Computed values

With r²SCAN, we obtain for Ta₄CuGa (I422, tetragonal) a DOS near EF (about ±0.4 eV) of 0.648 states/eV per atom.